First-principles data

Ba<sub>2</sub>OsN<sub>4</sub> [P2<sub>1</sub>/m], 189Os Mössbauer spectrum
functional: r²SCAN
isomer shift δ at the Os site referred to the iridium-189 source: -3.65 mm/s

LaIr<sub>2</sub>SnSb [P4/nmm]
functional: r²SCAN
real part of the dielectric constant at a wavelength of 633 nm: 3.2
imaginary relative permittivity (2nk) at 633 nm: 12